DFT results

[r²SCAN+D3(BJ)] WV2ReS8 (Pmm2): enthalpy of formation = -0.99 eV per atom
[PBEsol] Cu2SiO4 (Fd-3m): cell volume per atom = 9.5 Å³ per atom